Computed values

vdW-DF2 predicts that Ba₃Ti₂O₇ in No. 42 (-0.75% uniaxial strain along [010]) has a computed smallest direct gap of 2.627 eV.